Simulation summary

When SnCO3 (Pnma) is calculated with r2SCAN+rVV10, the mh* along b is 1.4 m0, the hole effective mass along [100] is 1.8 m0 and the hole effective mass along the c axis is 1.9 m0.
When RhCoYGe2 (I-4m2, No. 119) is calculated with DFT-r2SCAN, the 4d-projected local density of states at the Fermi level per eV per yttrium atom is 0.56, the 3d-projected local density of states at the Fermi level per eV per cobalt atom is 0.71, the 4d-projected local density of states at the Fermi level per eV per rhodium atom is 0.48, the 4s-projected local density of states at the Fermi level per eV per germanium atom is 0.025 and the 4p-projected local density of states at the Fermi level per eV per germanium atom is 0.24.
We ran r2SCAN shifted to the HSE06 gap on ScAcO2Se (P4mm, No. 99) and found that its refractive index for 589 nm light polarised normal to the c axis is 2.19 and its refractive index at 589 nm for light polarized along c is 2.27.
When CuIr2Mg (C2/m, No. 12) is calculated with DFT-r2SCAN, the average Mg Bader charge is 1.60 e, the average Ir Bader charge is -0.82 e and the average Cu Bader charge is 0.03 e.